constrained RPA (on PBEsol's bands without spin) predicts that herbertsmithite (Cu₃Zn(OH)₆Cl₂) has a partially screened Coulomb interaction U of the frontier d bands (cRPA) of 2.5 eV, a correlation strength U/W of the frontier d bands from constrained RPA of 2.06 and an energy cost of moving an electron between two ions divided by the hopping broadening of its orbitals of 1.86.

r2SCAN+rVV10 predicts that Tl2Te (space group P-3m1) has a shear elastic modulus of 12 GPa and a modulus of elasticity of 31 GPa.

r2SCAN+rVV10 gives PbPt₂Te₃ (space group P-3m1, No. 164) a total magnetic moment per atom of 0.0 μB/atom.

PBE predicts that CsNiRhTe₂ (space group I-4m2, No. 119) has a volumetric mass density of 6.47 g/cm^3, a decomposition energy (negative if stable) of 111 meV per atom, a cohesive energy per atom of 3.60 eV/atom and a density of states at the Fermi energy of 1.11 per eV per atom.

r2SCAN+U gives yttrium nickelate (space group C2/m, No. 12) a maximum local magnetic moment of 1.44 μ_B, a Js of 0.22 T, a magnitude of the spin polarisation P at the Fermi energy of 100 % and an energy of the lowest non-ferromagnetic order relative to the ferromagnetic state of 30 meV per magnetic atom. As measured, YNiO3 (phase not stated) has an ordered moment of 0.7 μB (for Ni, Ni4+ site, contracted octahedra, neutron diffraction).

r2SCAN+U predicts that YNiMn2O6 (space group Pc) has a heat of formation of -2.3 eV/atom.

PBE gives ZrOF2 (space group C2/m) a total magnetic moment per atom of 0.0 μB/atom.

r2SCAN+rVV10 gives AlHSe (space group P2₁/c, No. 14) a volumetric mass density of 3.53 g/cm^3 and a cohesive energy per atom of 3.50 eV/atom.

r²SCAN predicts that Nb₆IrSi (space group C2, No. 5) has a total magnetic moment per atom of 0.0 μB/atom.

r2SCAN+rVV10 gives RuTcI₆ (space group P-31m, No. 162) a heat of formation of -0.2 eV/atom.

r²SCAN predicts that CuMg₂O₂Cl₂ (space group I4/mmm, No. 139) has a volumetric mass density of 3.27 g/cm^3, a decomposition energy (negative if stable) of 374 meV per atom and a cohesive energy per atom of 3.87 eV/atom.

PBE gives Ba₂BiScO₆ (space group R-3, No. 148) a total magnetic moment per atom of 0.0 μB/atom.